| Compound | Space group | Case | Functional | Remark | Surface energy per unit area [J/m^2] |
|---|---|---|---|---|---|
| Ti4SnC2Se(11-20) | P-6m2, #187 | 4.8-Å-thick slab | r²SCAN | - | 2.00 |
| Ag2Cu5(001) | I4/mmm, #139 | 11.9-Å-thick slab | HSE12s | doubtful: it includes the strain energy of another functional's geometry | 0.79 |
| Nb2Rh(101) | I4/mcm, #140 | 4.0-Å-thick slab | r2SCAN+SOC | doubtful: it includes the strain energy of another functional's geometry | 2.37 |
| InGa2N2As(100) | Imm2, #44 | 5.2-Å-thick slab | r2SCAN+SOC | doubtful: it includes the strain energy of another functional's geometry | 0.91 |
| RuGa2 | Fddd | (001) surface, 13.0 Å film | r²SCAN | - | 1.81 |
| RhPt2Bi4(001) | C2/m, #12 | 18.2-Å-thick slab | r²SCAN | - | 1.03 |
| ferrous pyrophosphate (Fe2P2O7) | C2/m, #12 | (010) surface, 4.0-Å-thick slab | PET-OMat-S (machine-learned potential) | - | 0.89 |
| TiNb3C2N2 | I4/mmm | (100) surface, 10.9 Å film | r²SCAN | - | 1.46 |